First-principles data

1. Nb4SiTe4 (space group #55): r²SCAN total magnetic moment per atom 0.00 μ_B/atom
2. PtTe5 (space group P2/m): r²SCAN total magnetic moment per atom 0.00 μ_B/atom
3. Be4Pr3Si4 (space group #71): r²SCAN (remark: 4f moments left out) total magnetic moment per atom 0.00 μ_B/atom
4. CdAsP (space group #33): r²SCAN total magnetic moment per atom 0.00 μ_B/atom
5. MgCu4Sn-type Ni4MgY: GGA-PBEsol total magnetic moment per atom 0.00 μ_B/atom
6. SnIn2HgAu2 (space group #160): r²SCAN total magnetic moment per atom 0.00 μ_B/atom
7. V2P3O10 (space group #11): r2SCANh total magnetic moment per atom 0.00 μ_B/atom
8. NaKSe (space group #62): r2SCAN+rVV10 total magnetic moment per atom 0.00 μ_B/atom